Simulation summary

formula	symmetry	functional	result
NbW2Mo	P4mm	GGA-PBEsol	cell parameter a 3.172 Å; c 6.361 Å; ρ 14.44 g/cm³; mean nearest-neighbor separation 2.740 Å
rhombohedral InPO3	R3m	optB88-vdW	electron effective mass m* 0.15 m₀